A random alloy of AgGa0.367In0.633O2 [R-3m] was studied in r2SCAN meta-GGA, where its formation energy from the elements equals -1.3 eV atom⁻¹.
A random alloy of LaDyO3 [#206] was studied in r2SCAN meta-GGA, where its formation energy from the elements equals -3.8 eV atom⁻¹.
Within r²SCAN+U, a random alloy of Ni2Si0.75Fe0.25O4 [#227] is found to have a formation energy from the elements of -1.9 eV atom⁻¹.
cubic LaTiO3 [Pm-3m] was studied in r2SCAN meta-GGA, where its formation energy from the elements equals -3.5 eV atom⁻¹.